DFT results

C$_{12}$H$_{13}$CuN$_{3}$O$_{8}$ (P-1, triclinic); r2SCAN+rVV10; shortest H–O bond length 0.98 Å; shortest N–H bond length 1.02 Å; shortest H–C bond length 1.08 Å; shortest N–O bond length 1.23 Å; shortest C–O bond length 1.24 Å; shortest N–C bond length 1.34 Å
Zr$_{4}$C$_{2}$SbS (P-6m2, hexagonal); r2SCAN; shortest Zr–C bond length 2.33 Å; shortest Zr–S bond length 2.70 Å; shortest Zr–Sb bond length 3.02 Å
Hf$_{6}$RhZn$_{5}$ (Immm, orthorhombic); r2SCAN; shortest Hf–Zn bond length 2.82 Å; shortest Hf–Rh bond length 2.83 Å
K$_{2}$SnI$_{4}$ (Cmmm, orthorhombic); r2SCAN+rVV10; shortest Sn–I bond length 3.20 Å; shortest K–I bond length 3.45 Å